First-principles data

Q: What does DFT (PBE) give for AlBP2 in P-4m2 (remark: doubtful: it includes the strain energy of another functional's geometry)?
A: The energy relative to the composition-weighted average of BP and AlP in their F-43m forms is 262.0 meV/atom.